Task: estimate the rev-vdW-DF2 result for cyclo[C(CH3)CH2CH2CH2CH2CH] adsorbed on Mo(110).
Answer: adsorption-induced change in zero-point energy -0.11 eV, Bader net charge Q_ads -0.70 e, work function shift on adsorption at 1 adsorbate per 1.12 nm² -0.97 eV and harmonic ν_max of the adsorbate 2990 cm-1